La6Rh3Te (#11)
functional: DFT (r2SCAN)
volume: 30.7 Å³ per atom

HfZr4Ge4 (#92)
functional: DFT (r2SCAN)
mean Bader charge (Hf): 1.15 e
mean Bader charge (Zr): 1.34 e
mean Bader charge (Ge): -1.62 e

EuCrGeO5 (#55)
functional: r2SCAN+U
gap slope with pressure: 4.2 meV/GPa
calculated gap slope with log volume: -0.75 eV
calculated least direct gap slope with log volume: -0.71 eV
log moment slope with log volume: 0.14
hydrostatic bulk modulus: 178 GPa

C11H14N2O2 (#15)
functional: r2SCAN+rVV10
calculated least direct gap: 3.92 eV

paraelectric SbSI (Pnma)
functional: DFT (r2SCAN)
r2SCAN gap without the coupling: 1.91 eV
expt.: optical gap = 1.95 eV (paraelectric, 300 K, optical absorption edge)

Ba2Sn3 (#64)
functional: DFT (r2SCAN)
shear modulus: 17.1 GPa
Young's modulus: 43.8 GPa
Poisson ratio: 0.29
density: 5.89 g/cm³
hydrostatic bulk modulus: 33.9 GPa
universal anisotropy index: 0.33

C17H16AgClN2 (#2)
functional: DFT (r2SCAN)
r2SCAN gap without the coupling: 3.57 eV

CaPdPt (#74)
functional: DFT (r2SCAN)
bulk modulus: 126 GPa